With r2SCAN+rVV10, we obtain for Ir2CrO7 (space group P21/c) a calculated VBM–CBM gap of 0.00 eV.
Calculations on RhOSe (space group R-3m) with r2SCAN+rVV10 yield a calculated VBM–CBM gap of 0.00 eV.
With DFT-r2SCAN, we obtain for V3TiB8 (space group P6/mmm) a calculated VBM–CBM gap of 0.00 eV.
Calculations on NbF (space group P-1) with DFT-r2SCAN yield a calculated VBM–CBM gap of 0.00 eV.